{"compound": "B-substituted NiAl(100) (Al-terminated, one Al → B, site depth 2.9 Å)", "method": "BEEF-vdW on rescaled rev-vdW-DF2 geometries", "remark": "the same calculation in rev-vdW-DF2 missed its lab check on pure metals; the clean slab may be magnetic", "energy change on replacing one aluminum atom with boron drawn from gaseous BH3 less 3/2 H2, the removed atom going to solid aluminum [eV]": 1.24}
{"compound": "Mo/Si-terminated tetragonal MoSi2(110) with one Si atom 4.5 Å below the surface replaced by H", "system": "H sits at the side of the vacancy, whose formation is included", "method": "BEEF-vdW on rescaled rev-vdW-DF2 geometries", "remark": "the same calculation in rev-vdW-DF2 missed its lab check on pure metals", "energy to substitute H for Si, with H from ½ H2(g) and Si returned to Si(s) [eV]": 2.49}
{"compound": "Sc-terminated ScSi(010) with one Si atom 0.4 Å below the surface replaced by Ag", "system": "axes c < a < b", "method": "r²SCAN+rVV10 on rescaled rev-vdW-DF2 geometries", "remark": "the same calculation in rev-vdW-DF2 missed its lab check on pure metals", "ΔE_sub (Ag from Ag(s), Si to Si(s)) [eV]": 1.45, "segregation energy relative to the equivalent site 5.4 Å below the surface (negative if this site is favored) [eV]": -0.38}
{"compound": "Sc in place of one Ti atom in the top plane of the Ti(0001) surface", "method": "rev-vdW-DF2", "remark": "this method missed its lab check on pure metals; magnetic, but relaxed without spin", "ΔE_sub (Sc from Sc(s), Ti to Ti(s)) [eV]": -0.37, "segregation energy relative to the equivalent site 4.5 Å below the surface (negative if this site is favored) [eV]": -0.57}
{"compound": "single Ta-for-Co substitution 3.8 Å under the mixed Co–Si termination of CoSi2(110)", "method": "RPBE on rescaled rev-vdW-DF2 geometries", "remark": "the same calculation in rev-vdW-DF2 missed its lab check on pure metals; metastable, as the impurity lies lower away from the site", "Ta_Co defect formation energy (μ_Ta from solid Ta, μ_Co from ferromagnetic bulk Co) [eV]": 2.29}
{"compound": "Cu(111) with one Cu atom 2.1 Å below the surface replaced by Nb", "method": "RPBE on rescaled rev-vdW-DF2 geometries", "remark": "the same calculation in rev-vdW-DF2 missed its lab check on pure metals", "ΔE_sub (Nb from Nb(s), Cu to Cu(s)) [eV]": 1.22, "segregation energy relative to the equivalent site 4.1 Å below the surface (negative if this site is favored) [eV]": 0.04}
{"compound": "Hf substituted at the Ru position in non-crystalline Ru80P20", "system": "mean over sites", "method": "PBEsol on r²SCAN geometries", "remark": "not checked against measurements; a learned potential made the glass", "site-substitution energy against elemental bulk Hf and Ru [eV]": -1.61}
{"compound": "single Hf-for-Si substitution 1.6 Å under the mixed Ni–Si termination of NiSi(010)", "system": "axes b < a < c", "method": "rev-vdW-DF2", "remark": "this method missed its lab check on pure metals; metastable, as a structure with a displaced host atom lies lower", "ΔE_sub (Hf from Hf(s), Si to Si(s)) [eV]": 0.33, "segregation energy relative to the equivalent site 5.0 Å below the surface (negative if this site is favored) [eV]": -0.46}